crystal, space group, system, experiment, functional, calculated energy band gap [eV]
Li4RaSb2, #166, +1% biaxial strain parallel to (0001), -, HSEsol, 1.03
ZrCu2Ga, Fm-3m, -1.5% uniaxial strain along [111], -, HSE06, 0.00
AlSnTe3, #162, +1% biaxial strain parallel to (0001), -, LMBJ, 0.66
LiSrTlCl6, #149, -, -, LDA, 1.76
Rb2In2PbSn, #99, shear strain of +1.8% between the [001] and [110] directions, -, r²SCAN, 0.00
NaTaSe2, #187, -, -, HSE06, 0.81
cubic lithium bismuthide, -, -, band gap = 0.7 eV (thermal gap), GW (G0W0 from PBEsol), 0.91
HgMg2S2Se, #160, -, -, r²SCANh, 1.67